Formula  Case  Functional  Remark  Result
solid Al2(C5H10N)2(Me)4 (C5H10N has SMILES [NH-]C1CCCC1)  molecular crystal, space group P41212, 4 formula units per primitive cell  PBE0-D4//rev-vdW-DF2  the same calculation in rev-vdW-DF2 missed its lab check on differences between like compounds; melting and decomposition are ignored; this method overstates metal-organics' vapor pressures, on average over tenfold  log10 of the vapor pressure in Pa (25 °C) -0.5; log10 of the vapor pressure in Pa (100 °C) 3.2; log10 of the vapor pressure in Pa (150 °C) 4.9; log10 of the vapor pressure in Pa (200 °C) 6.2; sublimation temperature at a vapor pressure of 1 Torr 348 K
solid Hf2(acac)2(OiPr)6  molecular crystal, space group P-1, 1 formula unit per primitive cell, hypothetical packing copied from the Zr analogue  r2SCAN+rVV10//rev-vdW-DF2  the same calculation in rev-vdW-DF2 missed its lab check on differences between like compounds; melting and decomposition are ignored  log10 of the vapor pressure in Pa (25 °C) -7.6; log10 of the vapor pressure in Pa (100 °C) -1.6; log10 of the vapor pressure in Pa (150 °C) 1.3; log10 of the vapor pressure in Pa (200 °C) 3.5; sublimation temperature at a vapor pressure of 1 Torr 441 K
solid C3H12BN (SMILES [BH3-][NH2+]CCC)  molecular crystal, space group P21/c, 4 formula units per primitive cell  rev-vdW-DF2  this method missed its lab check on differences between like compounds; melting and decomposition are ignored; this functional's sublimation energies depend on the pseudopotentials  log10 of the vapor pressure in Pa (25 °C) -2.2; log10 of the vapor pressure in Pa (75 °C) 0.3; log10 of the vapor pressure in Pa (125 °C) 2.0; log10 of the vapor pressure in Pa (175 °C) 3.4; sublimation temperature at a vapor pressure of 1 Torr 401 K
solid Al2(tmeda)(Me)6  molecular crystal, space group P21/c, 2 formula units per primitive cell  r2SCAN+rVV10//rev-vdW-DF2  the same calculation in rev-vdW-DF2 missed its lab check on differences between like compounds; melting and decomposition are ignored  log10 of the vapor pressure in Pa (100 °C) -0.6; log10 of the vapor pressure in Pa (150 °C) 1.6
OsOF5(s)  molecular crystal, space group Pna21, 4 formula units per primitive cell  rev-vdW-DF2  this method missed its lab check on differences between like compounds; melting and decomposition are ignored; this functional's sublimation energies depend on the pseudopotentials  log10 of the vapor pressure in Pa (-125 °C) -1.2; log10 of the vapor pressure in Pa (-75 °C) 2.7; log10 of the vapor pressure in Pa (-25 °C) 5.0; log10 of the vapor pressure in Pa (25 °C) 6.5; sublimation temperature at a vapor pressure of 1 Torr 189 K
solid Ni(C12H28NP2SeTe)2 (C12H28NP2SeTe has SMILES CC(C)P(=[Se])(N=P([Te-])(C(C)C)C(C)C)C(C)C)  molecular crystal, space group P-1, 1 formula unit per primitive cell  r2SCAN+rVV10//rev-vdW-DF2  the same calculation in rev-vdW-DF2 missed its lab check on differences between like compounds; melting and decomposition are ignored; a very soft mode may overstate the entropy and pressure  log10 of the vapor pressure in Pa (300 °C) 0.3; log10 of the vapor pressure in Pa (350 °C) 1.8
solid Cr(C6H6FN)(CO)3 (C6H6FN has SMILES Nc1ccc(F)cc1)  molecular crystal, space group Pnma, 4 formula units per primitive cell  rev-vdW-DF2  this method missed its lab check on differences between like compounds; melting and decomposition are ignored; this method overstates metal-organics' vapor pressures, on average over tenfold; a very soft mode may overstate the entropy and pressure; this functional's sublimation energies depend on the pseudopotentials  log10 of the vapor pressure in Pa (25 °C) -4.1; log10 of the vapor pressure in Pa (100 °C) 0.1; log10 of the vapor pressure in Pa (150 °C) 2.0; log10 of the vapor pressure in Pa (200 °C) 3.6; sublimation temperature at a vapor pressure of 1 Torr 425 K
solid Mo(C5H5)(allyl)(CO)2  molecular crystal, space group P21/c, 8 formula units per primitive cell, hypothetical packing copied from the Cr analogue, an ordered model of a disordered crystal  r2SCAN-D4//rev-vdW-DF2  the same calculation in rev-vdW-DF2 missed its lab check on differences between like compounds; melting and decomposition are ignored; this method overstates metal-organics' vapor pressures, on average over tenfold  log10 of the vapor pressure in Pa (25 °C) 1.1; log10 of the vapor pressure in Pa (75 °C) 3.2; log10 of the vapor pressure in Pa (125 °C) 4.7; sublimation temperature at a vapor pressure of 1 Torr 321 K
solid Os(C9H12)(C6H10)(CO) (C9H12 has SMILES C1=CC2CC=CC(C1)C2, C6H10 has SMILES C=C(C)C(=C)C)  molecular crystal, space group P-1, 2 formula units per primitive cell, hypothetical packing copied from the Ru analogue  PBE0-D4//rev-vdW-DF2  the same calculation in rev-vdW-DF2 missed its lab check on differences between like compounds; melting and decomposition are ignored; this method overstates metal-organics' vapor pressures, on average over tenfold  log10 of the vapor pressure in Pa (25 °C) 0.1; log10 of the vapor pressure in Pa (75 °C) 2.4; log10 of the vapor pressure in Pa (125 °C) 4.1; log10 of the vapor pressure in Pa (175 °C) 5.4; sublimation temperature at a vapor pressure of 1 Torr 341 K
solid Os(C7H10)(C6H6) (C7H10 has SMILES CC1=CCCC=C1)  molecular crystal, space group P212121, 4 formula units per primitive cell, hypothetical packing copied from the Ru analogue  r2SCAN-D4//rev-vdW-DF2  the same calculation in rev-vdW-DF2 missed its lab check on differences between like compounds; melting and decomposition are ignored; this method overstates metal-organics' vapor pressures, on average over tenfold  log10 of the vapor pressure in Pa (25 °C) 0.6; log10 of the vapor pressure in Pa (50 °C) 1.8; log10 of the vapor pressure in Pa (100 °C) 3.7; log10 of the vapor pressure in Pa (150 °C) 5.1; sublimation temperature at a vapor pressure of 1 Torr 331 K
solid Mn2(C8H6)(CO)6 (C8H6 has SMILES C1=CC2=CC=CC2=C1)  molecular crystal, space group P-1, 1 formula unit per primitive cell  r2SCAN+rVV10//rev-vdW-DF2  the same calculation in rev-vdW-DF2 missed its lab check on differences between like compounds; melting and decomposition are ignored  log10 of the vapor pressure in Pa (25 °C) -5.1; log10 of the vapor pressure in Pa (75 °C) -1.8; log10 of the vapor pressure in Pa (125 °C) 0.6; log10 of the vapor pressure in Pa (175 °C) 2.5; sublimation temperature at a vapor pressure of 1 Torr 437 K
solid Cr(C13H15)2 (C13H15 has SMILES CC(C)(C)[c-]1ccc2ccccc21)  molecular crystal, space group P21/c, 2 formula units per primitive cell  r2SCAN-D4//rev-vdW-DF2  the same calculation in rev-vdW-DF2 missed its lab check on differences between like compounds; melting and decomposition are ignored; this method overstates metal-organics' vapor pressures, on average over tenfold  log10 of the vapor pressure in Pa (25 °C) -4.5; log10 of the vapor pressure in Pa (150 °C) 2.0; log10 of the vapor pressure in Pa (200 °C) 3.6; log10 of the vapor pressure in Pa (250 °C) 4.9; sublimation temperature at a vapor pressure of 1 Torr 427 K
solid Cu(C10H12NO)2 (C10H12NO has SMILES CC(C)N=c1cccccc1[O-])  molecular crystal, space group P41212, 4 formula units per primitive cell  r2SCAN-D4//rev-vdW-DF2  the same calculation in rev-vdW-DF2 missed its lab check on differences between like compounds; melting and decomposition are ignored; this method overstates metal-organics' vapor pressures, on average over tenfold  log10 of the vapor pressure in Pa (25 °C) -6.7; log10 of the vapor pressure in Pa (150 °C) 0.6; log10 of the vapor pressure in Pa (200 °C) 2.4; log10 of the vapor pressure in Pa (250 °C) 3.9; sublimation temperature at a vapor pressure of 1 Torr 464 K
solid Ti(C5H4tBu)2Cl2  molecular crystal, space group P212121, 4 formula units per primitive cell  rev-vdW-DF2  this method missed its lab check on differences between like compounds; melting and decomposition are ignored; this method overstates metal-organics' vapor pressures, on average over tenfold; this functional's sublimation energies depend on the pseudopotentials  log10 of the vapor pressure in Pa (25 °C) -8.1; log10 of the vapor pressure in Pa (200 °C) 0.9; log10 of the vapor pressure in Pa (250 °C) 2.4; log10 of the vapor pressure in Pa (300 °C) 3.6; sublimation temperature at a vapor pressure of 1 Torr 514 K
solid C7H20BNSi (SMILES [BH3-][N+]1([Si](C)(C)C)CCCC1)  molecular crystal, space group P21/c, 4 formula units per primitive cell  rev-vdW-DF2  this method missed its lab check on differences between like compounds; melting and decomposition are ignored; this functional's sublimation energies depend on the pseudopotentials  log10 of the vapor pressure in Pa (25 °C) -1.2; log10 of the vapor pressure in Pa (50 °C) 0.2; log10 of the vapor pressure in Pa (100 °C) 2.3; log10 of the vapor pressure in Pa (150 °C) 3.9; sublimation temperature at a vapor pressure of 1 Torr 370 K
solid Hf(C8H13O3)2(OiPr)2 (C8H13O3 has SMILES CC([O-])=CC(=O)OC(C)(C)C)  molecular crystal, space group C2/c, 2 formula units per primitive cell  r2SCAN-D4//rev-vdW-DF2  the same calculation in rev-vdW-DF2 missed its lab check on differences between like compounds; melting and decomposition are ignored; this method overstates metal-organics' vapor pressures, on average over tenfold  log10 of the vapor pressure in Pa (25 °C) -1.4
solid C6H14S2Te (SMILES CC(C)S[Te]SC(C)C)  molecular crystal, space group P-1, 2 formula units per primitive cell  PBE0-D4//rev-vdW-DF2  the same calculation in rev-vdW-DF2 missed its lab check on differences between like compounds; melting and decomposition are ignored  log10 of the vapor pressure in Pa (25 °C) 0.2; log10 of the vapor pressure in Pa (75 °C) 2.5; log10 of the vapor pressure in Pa (125 °C) 4.3; log10 of the vapor pressure in Pa (175 °C) 5.6; sublimation temperature at a vapor pressure of 1 Torr 338 K